orthorhombic MgGeN2 | PBEsol | electron band mass: 0.24 m_0